{"formula": "ordered Mg4Ta0.5Nb1.5O9", "sg": "P3, trigonal", "xc": "MACE-MPA-0 (machine-learned potential)", "energy of mixing from Mg4Ta2O9 and Mg4Nb2O9 in the P-3c1 structure [meV/atom]": -0.252}